Calculated properties

formula	symmetry	method	density of states within about 0.2 eV of the Fermi level [states/eV per atom]	mean Fermi velocity [10⁵ m/s]
HgP2	C2/m	DFT-r2SCAN	0.351	7.627